Calculations on interstitial Cl in amorphous In-Zn oxide (In:Zn = 5:1) (at a site where it rests at charge -1 as a chloride ion, with Cl bonded to In at 2.64 Å, In at 2.92 Å, Fermi level at the conduction band minimum, against ½Cl2) with HSE06 (relaxed in HSE06) (remark: a learned potential made the glass; not checked against measurements; one site in one model) yield an E_f (q = -1) of 0.20 eV. Calculations on the reaction MoO2Br2 → MoO2Br* + Br* on amorphous HfO2 with 6.7 OH per nm² (1.19 nm² cell) with rev-vdW-DF2//r²SCAN+rVV10 (remark: r2SCAN+rVV10 missed its lab check on barriers; a lower path may exist; one patch of a glass that a learned potential made; other bonds change too; the saddle may be that of another motion) yield an activation barrier from the adsorbed state of 0.52 eV and a TS energy relative to separated reactants of -1.04 eV. Calculations on an isolated neutral He–Te atom pair (lowest state found, impact parameter b = 0, vs. E_cm) with scalar-relativistic ωB97M-V (remark: not checked against measurements) yield a closest-approach distance at 1000 eV of 0.2873 Å and a closest-approach distance at 3000 eV of 0.1642 Å. Calculations on interstitial Au in diamond-cubic Ge (Fd-3m) (charge +1, no free-carrier scattering, 1e20 defects/cm³) with r²SCAN + T-matrix and Boltzmann transport (remark: this method missed its lab check on dopants that give free carriers; rough, as an atom is too loosely held to be harmonic) yield a ⟨τ_ph-def⁻¹⟩ at 0.5 THz of 0.17 ns⁻¹, a ⟨τ_ph-def⁻¹⟩ at 1 THz of 78 ns⁻¹, a ⟨τ_ph-def⁻¹⟩ at 1.5 THz of 130 ns⁻¹, a ⟨τ_ph-def⁻¹⟩ at 2 THz of 93 ns⁻¹, a ⟨τ_ph-def⁻¹⟩ at 3 THz of 71 ns⁻¹ and a ⟨τ_ph-def⁻¹⟩ at 4 THz of 83 ns⁻¹.